At the r2SCAN level, Ti₃RePt₂ (No. 123) shows a density of 12.93 g/cm³, a mean distance to the nearest neighbour of 2.692 Å, a lattice constant a of 3.219 Å, a lattice constant c of 8.919 Å and a mean distance from the Pt site to its 14 nearest neighbours of 2.903 Å. At the r2SCAN level, Pd2Al3Sn (Pn-3m) shows a density of 6.210 g/cm³, a mean distance to the nearest neighbour of 2.616 Å, a lattice constant a of 6.042 Å, a mean distance from Al to its 4 nearest neighbours of 2.616 Å and a mean distance from Sn to its 4 nearest neighbours of 2.616 Å. At the r2SCAN level, HfMoB₂ (No. 38) shows a density of 10.78 g/cm³, a mean distance to the nearest neighbour of 2.121 Å, a lattice constant a of 3.162 Å, a lattice constant b of 3.264 Å, a lattice constant c of 8.836 Å and a mean distance from the Hf site to its 7 nearest neighbours of 2.467 Å. According to r2SCAN, ScCuIn (F-43m) has a density of 6.084 g/cm³, a mean distance to the nearest neighbour of 2.705 Å, a lattice constant a of 6.247 Å and a mean distance from the Cu site to its 8 nearest neighbours of 2.705 Å. According to PBEsol, Mg₂Ru₃In (No. 65) has a density of 8.453 g/cm³, a mean distance to the nearest neighbour of 2.664 Å, a lattice constant a of 4.358 Å, a lattice constant b of 13.05 Å, a lattice constant c of 3.222 Å and a mean distance from the Ru site to its 8 nearest neighbours of 2.711 Å. According to r2SCAN, RhAl (No. 123) has a density of 8.164 g/cm³, a mean distance to the nearest neighbour of 2.579 Å, a lattice constant a of 2.978 Å, a lattice constant c of 2.980 Å and a mean distance from the Rh site to its 12 nearest neighbours of 2.712 Å. When RhAl (Pm-3m) is measured, the density is 8.1 g/cm³ (X-ray). At the r2SCAN level, MgZn₇SSe₇ (No. 156) shows a density of 4.863 g/cm³, a mean distance to the nearest neighbour of 2.439 Å, a lattice constant a of 3.998 Å, a lattice constant c of 26.32 Å and a mean distance from the Zn site to its 4 nearest neighbours of 2.445 Å. According to r2SCAN, VMo₃ (No. 123) has a density of 9.373 g/cm³, a mean distance to the nearest neighbour of 2.691 Å, a lattice constant a of 4.391 Å, a lattice constant c of 3.113 Å and a mean distance from the Mo site to its 8 nearest neighbours of 2.691 Å.